First-principles data

* hexagonal La2O3 (P-3m1), Si on La's site next to a vacancy of O, charge 0, spin 1/2, on the O site with 4 La at a mean 2.39 Å, about Cs symmetry, nucleus: La with 7 O at 2.33 to 2.77 Å, 3.85 Å from the atom with the most spin, mean of 2 alike: r2SCAN on HSE06 geometries (remark: hardly checked against measurements for such a metal; this charge is never the stable one; the orbital term is left out, and may be large; the isotropic part lacks core polarization) isotropic hyperfine constant a_iso of ¹³⁹La 15.5 MHz, axial component T of the ¹³⁹La A-tensor (A∥ = a_iso + 2T) -0.36 MHz
* hafnon (HfSiO4), La-on-Hf substitution next to a La-on-Hf substitution, charge -1, spin 1/2, about C2h symmetry, nucleus: La with 8 O at 2.27 to 2.50 Å, part of the defect, 2.33 Å from the atom with the most spin, mean of 2 alike: DD-PBE0 on HSE06 geometries (remark: the isotropic part lacks core polarization) isotropic hyperfine constant a_iso of ¹³⁹La -31.8 MHz, axial component T of the ¹³⁹La A-tensor (A∥ = a_iso + 2T) 55.9 MHz
* ordered Hf0.5Zr0.5O2 (Pc), F-on-O substitution next to a La-on-Zr substitution, polar orthorhombic phase, Hf and Zr in alternate (001) planes, charge +1, spin 1/2, on the O site with 2 Hf and 1 Zr at a mean 2.11 Å, about C1 symmetry, nucleus: La with 7 O at 2.29 to 2.94 Å and 1 F at 2.47 Å, part of the defect, 2.32 Å from the atom with the most spin: r2SCAN on HSE06 geometries (remark: a lower, rearranged state exists; the isotropic part lacks core polarization) isotropic hyperfine constant a_iso of ¹³⁹La 114 MHz, axial component T of the ¹³⁹La A-tensor (A∥ = a_iso + 2T) 51.6 MHz